Calculated properties

Crystal  Case  Functional  Remark  ¹¹⁵In NMR quadrupolar coupling parameter C_Q [MHz]  η (EFG)
low-density amorphous InGaZnO₄ (5.24 g/cm³)  In atom (neighbours O at 2.06, 2.10, 2.18, 2.50 and 2.52 Å; H at 1.79 Å; nearest metal Zn at 3.16 Å; 1.79 Å from the defect) at interstitial H (charge -1; as H on metal; nearest metals In at 1.8 Å, In at 1.9 Å, Zn at 2.6 Å, Ga at 2.8 Å and In at 3.4 Å)  LAK on r2SCAN geometries  such values missed their lab check, which had only other elements; a learned potential made the glass; usually not the lowest form at this charge; includes a lasting rearrangement of the glass  -270  0.76